{"formula": "K2Ag2TiS4", "sg": "P1", "xc": "M11", "calculated energy band gap [eV]": 5.87}